Formula; Symmetry; Method; Result
BeTa₂; I4/mcm; r2SCAN; "reflectance (λ = 450 nm) 50 %; reflectance (λ = 550 nm) 51 %; reflectance (λ = 633 nm) 58 %; reflectance (λ = 650 nm) 59 %"
Ni₃RuTi₈; P4/mmm; r2SCAN; "avg. Bader charge (Ti) 0.79 e; avg. Bader charge (Ni) -1.43 e; avg. Bader charge (Ru) -1.66 e"
B₂GeV₅; I4/mcm; r2SCAN; "stiffness coefficient c11 487 GPa; stiffness coefficient c12 105 GPa; stiffness coefficient c13 124 GPa; stiffness coefficient c33 393 GPa; stiffness coefficient c44 185 GPa; stiffness coefficient c66 161 GPa"
Ga₈La₂Rh; P4/mmm; r2SCAN; "unscreened plasma energy of the conduction electrons 4.72 eV; minimum principal-axis bare plasma energy ħω_p,min 2.94 eV; lowest plasmon energy 13.64 eV; −Re(ε)/Im(ε) at a wavelength of 633 nm 0.28; solar energy absorption of an opaque layer 33 %; fraction of daylight transmitted by a 10-nm-thick film 17 %"
CePtSn; Pnma; r2SCAN; ΔH_f -1.12 eV atom⁻¹
ordered HgGeAs₀.₅P₁.₅; C2; r2SCAN; "stiffness coefficient c44 49.0 GPa; stiffness coefficient c55 32.4 GPa; stiffness coefficient c66 50.4 GPa; stiffness coefficient c15 -14.2 GPa; stiffness coefficient c25 1.3 GPa; stiffness coefficient c35 11.0 GPa"
Cl₂Cu₂O; Fddd; HSE06; computed band-gap energy 3.14 eV
BaGe₄Rh₆; P6̄m2; r2SCAN; ΔH_f -0.62 eV atom⁻¹